First-principles data

With r2SCAN, we obtain for TlSe3Cl (R3m) (remark: without LO-TO splitting) a top optical phonon of 310 cm-1. With r2SCAN, we obtain for B19′ PdTi a density of states within about 0.2 eV of the Fermi level of 0.986 states/eV per atom and a mean Fermi velocity of 3.100 10⁵ m/s. Calculations on B3N2As (R32) with GFN1-xTB (tight binding) (remark: doubtful: it relaxed to a cell whose proportions differ from the given one's by over 8%) yield a volume of 12 Å³/atom. With LDA, we obtain for Al3InP3As (P3m1) (remark: without LO-TO splitting) a top optical phonon of 455 cm-1. Calculations on PbGa2Mg4Ba (P4/mmm) with LDA yield a volume of 25 Å³/atom. With PBEsol, we obtain for SnCuLaS3 (P21/m) (+1% (001) biaxial strain) a theoretical band gap of 1.2 eV. With BLYP, we obtain for Ti4PtZn (Cmmm) a density of states within about 0.2 eV of the Fermi level of 0.930 states/eV per atom. Calculations on SnRhIrMn (Pmmm) with PBEsol (remark: not the ground state) yield a density of 12.92 g/cm³, a mean distance to the nearest neighbour of 2.702 Å, a lattice constant a of 3.530 Å, a lattice constant b of 4.092 Å, a lattice constant c of 4.171 Å and a mean distance from the Rh site to its 12 nearest neighbours of 2.785 Å. With LDA, we obtain for Fe2CrCSn (P4/mmm) (+1.5% [001] uniaxial strain) a density of states within about 0.2 eV of the Fermi level of 0.809 states/eV per atom, a spin polarisation near the Fermi level of -45.85 % and a largest spin moment on one atom of 1.934 μB. Calculations on ZnHg4S5 (I-4m2) (+1% strain along [100], no Poisson relaxation) with Hartree-Fock yield a theoretical smallest direct gap of 6.680 eV. Calculations on Pt3Au (P4/mmm) with HSE06 yield a volume of 16 Å³/atom. Calculations on Ta2PbO6 (C2/m) with r2SCAN yield a mean electron mass of 1.00 m_e.